Y2ScAu6 in C2/m, no. 12 by r²SCAN -> ρλ along the worst axis 20.8 ×10⁻¹⁶ Ω m²
Nd3MoO7 in P212121, no. 19 by r2SCAN+U -> elastic tensor component C11 242 GPa, elastic tensor component C12 72.7 GPa, elastic tensor component C13 134 GPa, elastic tensor component C22 139 GPa, elastic tensor component C23 70.0 GPa, elastic tensor component C33 217 GPa
La4Zn3In in R-3m by r²SCAN -> minimum La–Zn interatomic distance 3.18 Å, minimum La–In interatomic distance 3.34 Å
Ag8BiSe6 in R-3, no. 148 by r²SCAN -> ħω_p 1.36 eV, √⟨v_F²⟩ 1.52 ×10⁵ m/s, product of electrical resistivity ρ and carrier mean free path λ 42.5 ×10⁻¹⁶ Ω m², smallest intraband plasma frequency 1.07 eV, maximum plasma frequency 1.49 eV, electrical resistivity times electron mean free path (ρ·λ) for transport along the best axis 36.1 ×10⁻¹⁶ Ω m²
La3YTe6 in P21/c, no. 14 by r2SCAN + spin-orbit coupling -> r2SCAN gap with SOC 1.24 eV
TaPdSe5 in Cmcm, no. 63 by r2SCAN+rVV10 -> absorptive part of the interband relative permittivity at 3 eV 7.2, absorptive part of the interband relative permittivity at 5 eV 8.1
K6TcF12 in P-1, no. 2 by r²SCAN -> density of states effective mass for electrons 20 mₑ, effective density of states in the conduction band at 300 K 2.2e+21 cm⁻³, energy separation to the next conduction band of the same spin 4.14 eV, energy separation to the opposite-spin conduction band minimum 0.52 eV, valence band DOS mass 20 mₑ, valence-band effective DOS at 300 K 2.2e+21 cm⁻³
MgGa5 in Cm, no. 8 by r²SCAN -> average atomic basin volume of magnesium from Bader analysis 6.6 Å3, average atomic basin volume of gallium from Bader analysis 20.5 Å3
PbYCuS3 in Pnma, no. 62 by r²SCAN -> mean net atomic charge of Pb from Bader analysis 1.17 e, mean net atomic charge of Y from Bader analysis 2.00 e, mean net atomic charge of Cu from Bader analysis 0.41 e, mean net atomic charge of S from Bader analysis -1.19 e
half-Heusler TiCoAs in F-43m by r²SCAN -> shear modulus 100 GPa, modulus of elasticity in tension 253 GPa, lateral contraction ratio ν 0.26, density 7.00 g/cm3, bulk modulus (K) 177 GPa, universal elastic anisotropy index 0.01
La4Pd12Ge in Im-3m, no. 229 by r²SCAN -> reflection dip wavelength λ_dip 670 nm, dip reflectance 42 %
LaRu2Ga3 in P6/mmm, no. 191 by r²SCAN -> ħω_p 3.25 eV, √⟨v_F²⟩ 2.92 ×10⁵ m/s, product of electrical resistivity ρ and carrier mean free path λ 16.0 ×10⁻¹⁶ Ω m², smallest intraband plasma frequency 2.36 eV, maximum plasma frequency 4.53 eV, electrical resistivity times electron mean free path (ρ·λ) for transport along the best axis 8.66 ×10⁻¹⁶ Ω m²